DFT results

1. NiPd (R-3m): WC magnetic moment 0.54 μB per atom
2. SnMo₃S₈ (Imm2): LDA formation energy -0.82 eV per atom